Simulation summary

formula & space group & theory & mean atomic volume [A^3/atom] \\
\hline
Co1 Cr1 Fe1 Ni1 & Pmm2 & PBEsol & 11 \\
Al2 Bi3 In2 P1 & Pmm2 & MACE-MPA-0 (machine-learned potential) & 32 \\